Simulation summary

[PBEsol] α-cristobalite SiO2(101) with a single-silanol density of 4.9 nm⁻², band of the symmetric N-C stretch of CH3 bonded to N (mixed with the rock of CH3 bonded to N; Si-N stretch of N bonded to two C and Si; the higher in wavenumber of 2 such; one mode per cell) at the reacting site after the step Hf-O-H* + SiH(NMe2)3 → Hf-O-SiH(NMe2)2* + HNMe2 (earlier: HfCl4 binds at O-H and loses Cl as HCl, then H2O replaces the grafted group's Cl with OH, releasing HCl (three times)), lateral cell size 1.6 nm² (remark: not checked against measurements; the product may have lower forms): per-cell infrared absorption intensity for light polarized normal to the surface = 25 km/mol
[r2SCAN] P at the coincidence interface of Cu(111) with Ti-terminated TiN(111), one solute atom per 0.66 nm², matched at 4:3 surface cells, rotated by 30°, TiN strained by -2.4% and -2.4% (remark: not checked against measurements; an idealized interface, with no sites tried inside the TiN; the conductor would break within itself first): free-surface segregation energy in copper, solute on the Cu fracture surface, referenced to a bulk substitutional site (negative if bound) = -1.01 eV
[r2SCAN+rVV10] δ-ZnCl2(100), reaction Zn(Me2amd)2* → Zn vacancy + Zn(Me2amd)2(g) (Me2amd = N,N'-dimethylacetamidinate) at a top Zn atom (originally bonded to 4 Cl), 1.82 nm² cell (remark: not checked against measurements; a state may be metastable): desorption energy of the volatile etch product = 2.71 eV
[harmonic transition-state theory on rev-vdW-DF2] reaction Ru(cymene)(chd)* → Ru(cymene)* + chd* on Ru(0001) precovered with 3.8 NH per nm², 1.59 nm² cell, chd: 1,3-cyclohexadiene, cymene: p-cymene (remark: this method missed its lab check on clean surfaces' barriers; the path may rise further; only an estimate, as no saddle converged; may be too fast, as any rise to the separated fragments isn't counted): 200 °C forward rate constant, log10(k/s⁻¹) = 1.7, 300 °C forward rate constant, log10(k/s⁻¹) = 3.6, 400 °C forward rate constant, log10(k/s⁻¹) = 5.0
[r2SCAN ΔSCF on r2SCAN+rVV10 geometries] hydroxylated monoclinic HfO2 (-111) facet with 2.3 terminal OH and 2.3 μ-OH groups per nm², Si atom (in CH3Cl2Si; bonded to C and 2 Cl, and to O of the surface) of reacted SiMeCl3 (split into CH3Cl2Si (on Hf and O) and Cl (on Hf)), adsorbate coverage of 0.76 per nm² (remark: its lab check passed, but had no case like this; other products may be lower): E_B(Si 2p3/2) (adsorbate-free surface E_vac = 0, calibrated to one experimental line) = 107.52 eV
[HSE06] Si, complex of S at a substitutional site and Se at a substitutional site, charge +1, spin 1/2, about C3v symmetry, nucleus: Si with 1 S at 2.29 Å and 3 Si at 2.33 to 2.36 Å, with the most spin, mean of 3 alike (remark: probably depends on the cell's size; sensitive to the k-mesh; the isotropic part lacks core polarization): isotropic HFCC of ²⁹Si = -16.9 MHz, b(²⁹Si) (A∥ = a + 2b) = -5.52 MHz
[r2SCAN+rVV10] distorted form of the adsorbate-free c-TaN(100) surface, surface N atom (bonded to 5 Ta, and to Si of the adsorbate; 0.6 Å below the adsorbate-free surface's top heavy atom) beside intact adsorbed SiH2(NHtBu)2, adsorbate coverage of 0.65 per nm² (remark: the thin slab distorts; the surface is metastable, as it has a lower form): smallest bonded N–Ta distance = 2.25 Å, maximum bond distance r_max(N–Ta) = 2.43 Å, nitrogen–silicon bond distance to the adsorbate = 1.73 Å
[HSE06 on r2SCAN geometries] amorphous In-Zn oxide (In:Zn = 1:1), O atom (bonded to 1 In and 2 Zn; 3.41 Å from the defect) at interstitial H (charge +1; as a hydroxyl; nearest metals Zn at 2.5 Å, Zn at 2.5 Å, In at 2.7 Å, In at 3.0 Å and In at 3.0 Å) (remark: such values missed their lab check; a learned potential made the glass): ¹⁷O quadrupolar coupling constant C_Q = -3.47 MHz
[r2SCAN on HSE06 geometries] m-ZrO2, complex of a Ge atom occupying a Zr lattice site and an O monovacancy, charge -1, spin 1/2, on the O site with 3 Zr at a mean 2.09 Å, about C1 symmetry, nucleus: O with 3 Zr at 2.08 to 2.16 Å, 2.97 Å from the atom with the most spin: C_Q(¹⁷O) = 1.86 MHz, local spin population from Voronoi analysis = 0.017 electrons
[PBEsol] wurtzite GaN with Ca on 33.3% of the cation sites and Nb on 16.7% of the cation sites, stress-free, one quasi-random Ga24Ca16Nb8N48 cell, uniform polarization reversal through the layered hexagonal structure (remark: not checked against measurements): polarisation switching barrier = 96.3 meV per formula unit, energy of the switched state referenced to the as-built state, dopants staying on the same sites = -13.6 meV per formula unit, spontaneous polarisation along c, taken as half the switched charge = 108.1 μC/cm2
[harmonic transition-state theory on RPBE//rev-vdW-DF2] reaction Cu(P(CH3)3)(Cp)* → Cu(cyclo[CCHCHCHCH])(P(CH3)3)* + H* on Al-terminated θ-CuAl2(001) precovered with 6.0 C2H5 per nm², simulation cell of 1.83 nm² in the surface plane (remark: the surface itself rearranges; it may split as it lands; the barrier may be too high, as the path starts above the reactants' lowest state; the layer rearranges into a higher form than its reference, and a lower one may exist; the search may have missed a lower arrangement of the layer; may be too fast, as any rise to the separated fragments isn't counted; the reactant is unbound in this method, so this means little): 200 °C forward rate constant, log10(k/s⁻¹) = -29.2, 300 °C forward rate constant, log10(k/s⁻¹) = -22.0, 400 °C forward rate constant, log10(k/s⁻¹) = -16.9
[HSE06] BN [F-43m], Mg on B's site next to interstitial H, charge +1, spin 1/2, about Cs symmetry, nucleus: B with 4 N at 1.52 to 1.57 Å, 1.52 Å from the atom with the most spin (remark: probably depends on the cell's size; in a test radical the isotropic part was over 25% off the all-electron value): A(¹¹B) principal value (smallest in magnitude) = -13.1 MHz, intermediate-magnitude principal value of the ¹¹B hyperfine tensor = -15.1 MHz, ¹¹B hyperfine tensor eigenvalue of largest magnitude = -17.5 MHz, core-polarization contribution to the ¹¹B isotropic hyperfine coupling constant = 0.85 MHz
[TASK] interstitial O near the interface of Si2N2O on Si(001), 0.6 Å into the Si from interface 2, bonded to 2 Si at charge 0, bonded to 2 Si at charge -2 (remark: one site in one model; one charge is only metastable; its rebonding leaves an atom further out short of a bond; the defect moves or rebonds away from this site; the same calculation in HSE06 missed its lab check): ε(0/-2) − E_VBM, Si = 1.93 eV, ε(-1/-2) − E_VBM, Si = -0.24 eV
[RPBE ΔSCF on r2SCAN+rVV10 geometries] clean C54-TiSi2(001), C atom (bonded to N and 3 C; C-N 1.44 Å, C-C 1.54 Å) of intact adsorbed W(NtBu)2(NMe2)2, adsorbate coverage of 0.64 per nm² (remark: not checked against measurements; the thin slab distorts; the surface is metastable, as it has a lower form; partly dissociated, with a bond stretched by over 18%; a bond of the surface opens): core-level C 1s binding-energy shift (relative to C bonded to N and 3 C in gaseous W(NtBu)2(NMe2)2, after adding the adsorbate-free surface's work function) = -1.04 eV
[HSE06] Al2MgO4 spinel [Fd-3m, cubic], Ta interstitial (remark: a lower state may be missing; this method missed its lab check on levels): ZPL for capture of a valence-band hole (initial charge state +3) = 3.59 eV, lattice relaxation energy for hole capture by the +3 charge state = 1.31 eV, ⟨ħω⟩ (h⁺ capture, initial q = +3) = 92 meV, lower-bound Huang-Rhys factor for capture of a hole by the defect with charge +3 = 14.2, classical nonradiative hole-trapping barrier (defect charge +3 before capture) = 0.99 eV, emission maximum assuming radiative hole capture by a center of charge +3 = 2.28 eV
[r2SCAN] a-In–Ga–Zn–O with cation ratio In:Ga:Zn = 2:3:1, Ga atom (bonded to 4 O; 3.94 Å from the defect) at an O vacancy with one H 2.5 Å away (charge -1; as H on metal; the missing O was bonded to 2 Ga and 1 Zn; the metals nearest to the vacant site are Ga at 1.4 Å, Zn at 1.6 Å, Ga at 2.9 Å, Ga at 3.4 Å and Zn at 3.4 Å) (remark: such values missed their lab check; a learned potential made the glass; metals trap two of the electrons, and in HSE06 such forms are almost never as stable as charge +1; the sign means little, as η is near 1): ⁷¹Ga C_Q = -7.6 MHz, electric-field-gradient (EFG) asymmetry η = 0.96
[PW6B95-D3(BJ)//ωB97X-D3(BJ)] product complex of the gas-phase abstraction Ir(MeCp)(chd) + F → Ir(cyclo[C(CH2)CHCHCHCH])(chd) + HF, doublet; chd: 1,3-cyclohexadiene (remark: not checked against measurements): enthalpy at 298 K with respect to the infinitely separated reactants = -208.6 kJ/mol
[LAK on r2SCAN geometries] amorphous In-Zn mixed oxide with a molar In-to-Zn ratio of 2:1, O atom (bonded to 4 In; 3.15 Å from the defect) at an O vacancy holding two H (charge +2; as one H on metal and a hydroxyl; the missing O was bonded to 1 In and 2 Zn; nearest metals Zn at 1.7 Å, In at 2.1 Å, Zn at 2.5 Å, In at 3.4 Å and In at 3.5 Å) (remark: such values missed their lab check; a learned potential made the glass): ¹⁷O quadrupolar coupling constant C_Q = -2.38 MHz
[LAK on r2SCAN+rVV10 geometries] 2H-WSe2 (P63/mmc) with Te on 6.25% of the Se sites (2.0×10²¹ cm⁻³), bulk layered crystal, periodic array of neutral dopants, at the undoped r2SCAN+rVV10 lattice, no spin-orbit coupling (remark: not checked against measurements): conduction band velocity renormalization v/v_undoped at the nominal Fermi level for one electron per dopant (corrected for Brillouin-zone folding) = 1.07, fraction of spectral weight remaining in the unfolded conduction band at the one-electron-per-dopant filling level = 96 %, Te character of the CB (at E_F for 1 e⁻ per dopant) = 3.5 %, conduction-band character from the original atom on the dopant site before substitution, at the one-electron-per-dopant Fermi level = 2.3 %
[LAK + Landauer transport] B at the Σ27 (115)[1-10] symmetric tilt grain boundary of fcc Cu, interstitial site, solute coverage 1.0 atoms/nm² (remark: the same calculation in r2SCAN missed its lab check on pure metals' clean boundaries; may depend on the cell's size; may not be converged; the boundary changed form in its last relaxation): additional specific resistance due to the solute = 0.071 fΩ m², specific resistance = 0.195 fΩ m², mean electron reflection probability = 18.0 %, specific Landauer conductance (per unit area) = 0.9234 ×10¹⁵ S/m²
[transition-state theory on rev-vdW-DF2//r2SCAN+rVV10] Ge(001)-(2×1):H surface, apart from the reacting sites, reaction GeH3SiH3(g) → GeH2SiH3* + H* (dissociative adsorption) at the two atoms of one dimer (bare Ge and bare Ge), 2.56 nm² slab cell (remark: r2SCAN+rVV10 missed its lab check on barriers): log10(rate/s⁻¹) per free site from the gas at 1 Torr, 300 °C = 0.1, log10(rate/s⁻¹) per free site from the gas at 1 Torr, 400 °C = 0.3, log10(rate/s⁻¹) per free site from the gas at 1 Torr, 500 °C = 0.4, log10 k_ads→TS (k in s⁻¹) at 300 °C = 7.4, log10 k_ads→TS (k in s⁻¹) at 400 °C = 8.1, log10 k_ads→TS (k in s⁻¹) at 500 °C = 8.7
[RPBE on r2SCAN geometries] intermetallic AuAl2 [Fm-3m, cubic], Si atom occupying an Al lattice site (remark: not checked against measurements): defect formation energy of dissolved Si, chemical potentials fixed by bulk Si and bulk Al = 0.94 eV
[RPBE//r2SCAN+rVV10] pristine monoclinic WO3(001) slab after adding 3.7 HBr per nm² as adsorbate, lateral cell area of 1.08 nm²: surface-modification-induced change in vacuum level relative to the electrostatic potential at the slab center = 0.44 eV
[B2GP-PLYP-D3(BJ)//ωB97X-D3(BJ)] gaseous Cu(acac)(thf), name: (acetylacetonato)(tetrahydrofuran)copper (remark: not checked against measurements; the ion is at best metastable): VDE of the anionic complex of weakly interacting fragments = 0.99 eV
[PBEsol ΔSCF on r2SCAN+rVV10 geometries] hydroxylated α-Al2O3(0001) surface with 15.3 bridging OH groups per nm², C atom (bonded to 2 H, C and Al; one of 3 alike) of intact adsorbed Al(iBu)3, adsorbate coverage of 0.73 per nm² (remark: its lab check passed, but had no case like this): E_B(C 1s) (adsorbate-free surface E_vac = 0, calibrated to one experimental line) = 287.44 eV
[r2SCAN on r2SCAN+rVV10 geometries] free-standing (100) slab of antipolar orthorhombic (Pbca) Hf0.5Zr0.5O2 with 6 cation layers, hkl relative to a 10.0 Å × 5.2 Å × 5.1 Å cell, alternating Hf and Zr cation planes, each surface covered with 2 HCl per 27 Å² cell (remark: not checked against measurements): surface energy (mean of both faces, relative to the crystal and free HCl at 0 K) = -0.22 J m-2, formation energy relative to monoclinic P21/c bulk and gas-phase HCl at 0 K = -19.8 meV per cation, parent-crystal ΔE vs. bulk monoclinic (P21/c) = 40.9 meV per cation
[PBEsol on HSE06 geometries] gallium nitride (GaN), complex of a Cd atom occupying a Ga lattice site and a P atom occupying a N lattice site, charge 0, spin 1/2, about Cs symmetry, nucleus: N with 4 Ga at 1.94 to 1.96 Å, 3.17 Å from the atom with the most spin, mean of 2 alike: a_iso(¹⁴N) = 5.04 MHz, axial part b of the ¹⁴N hyperfine interaction (A∥ = a_iso + 2b) = 2.55 MHz, ¹⁴N quadrupole coupling constant e²qQ/h = 0.39 MHz, local spin population from Voronoi analysis = 0.051 electrons
[r2SCAN] O monovacancy close to the am-SiO2/beta-Ga2O3(-201) heterointerface, 5.1 Å into the amorphous SiO2 from interface 1, total charge 0, reaction: Si-Si + a free H atom → Si• + H-Si, or a bridge of H (remark: one path at one site in one model; not checked against measurements): reverse barrier = 1.30 eV
[r2SCAN] amorphous In-Ga-Zn oxide (In:Ga:Zn = 5:1:3), In atom (bonded to 5 O; 3.83 Å from the defect) at interstitial H (charge +1; as a hydroxyl; nearest metals Zn at 2.4 Å, Zn at 2.5 Å, Zn at 2.5 Å, In at 2.6 Å and In at 2.7 Å) (remark: not checked against measurements; a learned potential made the glass; the structure isn't a minimum in HSE06; includes a lasting rearrangement of the glass; without the cell's charged background, about 0.2 eV higher per unit of positive charge; with the core hole its sign may differ): In 1s XPS binding energy shift (initial-state approximation) referenced to the mean of all In sites in the defect-free film = 0.17 eV, change in the atom's initial-state In 1s binding energy on introducing the defect = 0.00 eV
[r2SCAN] interstitial Al at the Σ5 (310)[001] symmetric tilt grain boundary in rock-salt TiN, one impurity atom per 0.57 nm² (remark: not checked against measurements): segregation energy at the most stable site, relative to an interstitial site in bulk TiN (negative = favourable) = -6.62 eV
[r2SCAN] zinc-blende GaP [F-43m], S on P's site next to Zn on Ga's site, charge 0, atom: P with 1 Zn at 2.33 Å and 3 Ga at 2.33 to 2.35 Å, 2.3 Å from the defect: ground-state Bader charge of P = -0.81 e, change in P Bader charge relative to the perfect crystal = -0.01 e
[RPBE on r2SCAN geometries] MoC [P-6m2], Mn on C's site (remark: not checked against measurements): solution energy of Mn relative to bulk Mn and diamond = 4.33 eV